Calculated properties

DFT (r2SCAN) predicts that Cu2TeSe3 in Cc has a nearest-neighbour Cu–Se distance of 2.39 angstrom and a nearest-neighbour Te–Se distance of 2.55 angstrom.
DFT (r2SCAN) gives Al₅Pd₁₃ in C2/m a nearest-neighbour Pd–Al distance of 2.50 angstrom.
DFT (r2SCAN) gives PtIrGe₂ in Pmn2₁ a nearest-neighbour Pt–Ge distance of 2.46 angstrom and a nearest-neighbour Ir–Ge distance of 2.48 angstrom.
r2SCAN+U predicts that CrVF5 in C2/c has a nearest-neighbour V–F distance of 1.91 angstrom and a nearest-neighbour Cr–F distance of 1.95 angstrom.
DFT (r2SCAN) gives Ba2Au4Zn3In in P-4m2 a nearest-neighbour Au–Zn distance of 2.62 angstrom, a nearest-neighbour Au–In distance of 2.76 angstrom and a nearest-neighbour Ba–Au distance of 3.43 angstrom.
r2SCAN+rVV10 gives NiGe4 in P4/mmm a nearest-neighbour Ni–Ge distance of 2.45 angstrom.
DFT (r2SCAN) gives Zn₆PdIr₂ in P-31m a closest Zn–Zn contact distance of 2.39 angstrom, a nearest-neighbour Ir–Zn distance of 2.68 angstrom and a nearest-neighbour Pd–Zn distance of 2.69 angstrom.
DFT (r2SCAN) gives Y3Mg3Pd2Zn in P-62m a nearest-neighbour Mg–Zn distance of 2.74 angstrom, a nearest-neighbour Mg–Pd distance of 2.88 angstrom and a nearest-neighbour Y–Pd distance of 3.03 angstrom.